- trigonal InGa$_{7}$Se$_{5}$S$_{3}$ (P3m1, no. 156), biaxial ε$_{∥}$ = -1.5%, (0001) plane: r²SCAN+D3(BJ) atomic volume 23.4 Å³/atom